Computed values

crystal  symmetry  theory  result
CaSiAs₂  C2/c  r2SCAN  volume 23.8 Å3/atom
LiAgBa₂Br₆  P2₁/c  r2SCAN+rVV10  electron effective mass 0.43 m_0
RaY₂NiO₅  Immm  r2SCAN+U  ΔE to next VB (same spin) 0.29 eV
Sc₂ZrZn₆  P6/mmm  r2SCAN  ΔEf -0.39 eV/atom
CsBe₂InF₈  C2/m  r2SCAN  E_hull 15 meV per atom; E_coh 4.70 eV/atom; D_calc 3.57 g/cm³
Ti₂ON₂  P1  r2SCAN  electron effective mass along a direction 21° from the reciprocal axis c* 0.85 m_0; effective electron mass along a direction 22° from [010] 1.0 m_0; effective electron mass at 24° to the a direction 1.0 m_0
RuAuAl₂  P4/mmm  r2SCAN  density of states at the Fermi energy 0.26 per eV per atom
CrB-type PrNi  -  r2SCAN  stiffness coefficient c44 25.1 GPa; stiffness coefficient c55 18.0 GPa; stiffness coefficient c66 19.6 GPa
MoSb₂S  C2/m  r2SCAN  dNN(Mo–S) 2.37 Å; Sb–Sb nearest-neighbor distance 2.84 Å
CaAl₂Se₂S₂  Cccm  r2SCAN  E_hull 15 meV per atom; E_coh 4.40 eV/atom; D_calc 3.16 g/cm³
Rb₃Ta₂BS₁₁  Cc  r2SCAN+rVV10  Rb 4p electron count per atom (filled states) 6.0; Rb 4p-band center vs. VBM (occupied states) -10.03 eV; Ta 5d electron count per atom (filled states) 3.7; B 2p electron count per atom (filled states) 2.3; S 3p electron count per atom (filled states) 4.5; S 3p-band center vs. VBM (occupied states) -2.50 eV
CeUBr₂Cl₄  Pm  HSE06  maximum magnitude of the atomic-sphere moment μ(U) 2.77 Bohr magnetons; maximum magnitude of the atomic-sphere moment μ(Ce) 0.99 Bohr magnetons
stannous sulfate (SnSO₄)  P1̄  r2SCAN+rVV10  O 2p electron count per atom (filled states) 4.9; O 2p-band center vs. VBM (occupied states) -4.06 eV
Sr₂NiGe₃  Fmmm  r2SCAN  Sr 4d contribution to N(EF) in states per eV per Sr atom 0.32; Ni 3d contribution to N(EF) in states per eV per Ni atom 0.69; Ge 4s contribution to N(EF) in states per eV per Ge atom 0.011; Ge 4p contribution to N(EF) in states per eV per Ge atom 0.35
LaRh₂Pt₃  Cmmm  r2SCAN  dNN(Rh–Pt) 2.66 Å; dNN(La–Pt) 3.10 Å
Sc₃MgC  P6₃/mmc  r2SCAN  ΔEf -0.33 eV/atom
Ni₂RhSe₄  Imma  r2SCAN  magnetic moment 0.02 μ_B/atom
Ca₃Y₃ScSe₈  R3̄m  r2SCAN+rVV10  width of the hyperbolic frequency range 0.07 eV; average interband ε₂ between 800 and 2500 nm 1.3
Sc₄FeGa  P1̄  r2SCAN  Sc 3d contribution to N(EF) in states per eV per Sc atom 0.52; Fe 3d contribution to N(EF) in states per eV per Fe atom 0.50; Ga 4s contribution to N(EF) in states per eV per Ga atom 0.015; Ga 4p contribution to N(EF) in states per eV per Ga atom 0.27
C₂H₈Cl₅Hg₂N  P2₁/c  r2SCAN+rVV10  stiffness coefficient c11 27.4 GPa; stiffness coefficient c12 10.3 GPa; stiffness coefficient c13 10.0 GPa; stiffness coefficient c22 22.5 GPa; stiffness coefficient c23 9.8 GPa; stiffness coefficient c33 18.3 GPa
Ni₈Ge₂Si  Immm  r2SCAN  width of the hyperbolic frequency range 0.00 eV; average interband ε₂ between 800 and 2500 nm 49
CaMgIn₂  P4/mmm  r2SCAN  ΔEf -0.37 eV/atom
Zr₂PtBe₂  P4/mbm  r2SCAN  volume 15.1 Å3/atom
SrFe₂(P₂O₇)₂  P1̄  r2SCAN+U  B/G 1.68; longitudinal acoustic velocity 6.23 km s⁻¹; transverse wave speed cT 3.59 km s⁻¹; vm 3.99 km s⁻¹; Debye temperature 515 K; minimum lattice thermal conductivity κ_min 1.4 W/mK